{"formula": "Bi8 Ni3 Pd1 Pt4", "sg": "P3̄m1", "xc": "r2SCAN meta-GGA", "formation enthalpy [eV/atom]": -0.17}
{"formula": "ordered Mg₀.₅Cd₁.₅Ge", "sg": "Pn3̄m", "xc": "DFT (PBEsol)", "formation enthalpy [eV/atom]": 0.00}
{"formula": "ScNbFeSi2", "sg": "C2/m", "xc": "MACE-MPA-0 (machine-learned potential)", "formation enthalpy [eV/atom]": -0.69}
{"formula": "NiSn4", "sg": "Ccce", "xc": "r2SCAN meta-GGA", "formation enthalpy [eV/atom]": -0.01}
{"formula": "NbVMn2", "sg": "P4/mmm", "xc": "vdW-DF2", "remark": "doubtful: it includes the strain energy of another functional's geometry", "formation enthalpy [eV/atom]": -0.14}
{"formula": "TaPtAl", "sg": "F-43m", "xc": "rMS-RPBEl", "remark": "doubtful: it includes the strain energy of another functional's geometry", "formation enthalpy [eV/atom]": -0.71}
{"formula": "As2 Na1 O7 Sc1", "sg": "C2", "xc": "DFT-LDA", "remark": "doubtful: it includes the strain energy of another functional's geometry", "formation enthalpy [eV/atom]": -2.10}
{"formula": "RbK2P", "sg": "Fm-3m", "xc": "HSE06 hybrid DFT", "formation enthalpy [eV/atom]": -0.19}
{"formula": "La5 Sb6 Y1", "sg": "C2/m", "xc": "r2SCAN meta-GGA", "formation enthalpy [eV/atom]": -1.51}
{"formula": "Al3 Ti2 Zn1", "sg": "P6₃/mmc", "xc": "HSE06 hybrid DFT", "remark": "doubtful: it includes the strain energy of another functional's geometry", "formation enthalpy [eV/atom]": -0.36}
{"formula": "Cs2 Se4 Tl1 V1", "sg": "I4̄2m", "xc": "r2SCAN+SOC", "remark": "doubtful: it includes the strain energy of another functional's geometry", "formation enthalpy [eV/atom]": -1.06}
{"formula": "Ga3 In1 V1", "sg": "R3̄m", "xc": "DFT (PBEsol)", "formation enthalpy [eV/atom]": -0.02}
{"formula": "Al1 Bi1 Nb1 O8 Ta1", "sg": "P2", "xc": "DFT (PBEsol)", "formation enthalpy [eV/atom]": -2.54}
{"formula": "Br5 Cs2 Ni1", "sg": "I4mm", "xc": "r2SCAN+rVV10", "remark": "doubtful: it includes the strain energy of another functional's geometry", "formation enthalpy [eV/atom]": -1.47}
{"formula": "Ag1 Al4 In1 Se8", "sg": "P4̄2m", "xc": "DFT (PBEsol)", "formation enthalpy [eV/atom]": -0.68}
{"formula": "Au2 C3 S2 Se1", "sg": "P1̄", "xc": "SOGGA", "remark": "doubtful: it includes the strain energy of another functional's geometry", "formation enthalpy [eV/atom]": 0.19}
{"formula": "Gd1 O12 Sc4 Y3", "sg": "Pm", "xc": "SCAN+rVV10", "remark": "doubtful: it includes the strain energy of another functional's geometry", "formation enthalpy [eV/atom]": -3.97}
{"formula": "Cu1 Sr2", "sg": "Pnma", "xc": "r2SCAN+SOC", "remark": "doubtful: it includes the strain energy of another functional's geometry", "formation enthalpy [eV/atom]": -0.04}
{"formula": "Br3 Ca3 Sb1", "sg": "Pm3̄m", "xc": "DFT-LDA", "formation enthalpy [eV/atom]": -1.94}
{"formula": "ordered RuPdSb₀.₇₅As₀.₂₅", "sg": "P4̄3m", "xc": "DFT (PBEsol)", "formation enthalpy [eV/atom]": -0.06}
{"formula": "La3RhAu", "sg": "Cmcm", "xc": "TM", "remark": "doubtful: it includes the strain energy of another functional's geometry", "formation enthalpy [eV/atom]": -0.50}
{"formula": "Cr1 Mg6 N8 W1", "sg": "Cm", "xc": "PET-OMat-S+D3(BJ) (machine-learned potential)", "formation enthalpy [eV/atom]": -0.92}
{"formula": "Cu2 Ir3", "sg": "R3̄m", "xc": "HSE06 hybrid DFT", "remark": "doubtful: it includes the strain energy of another functional's geometry", "formation enthalpy [eV/atom]": 0.11}
{"formula": "ordered Mg₀.₅Cd₀.₅Pt₂Ga", "sg": "Cmmm", "xc": "r2SCAN+rVV10", "formation enthalpy [eV/atom]": -0.62}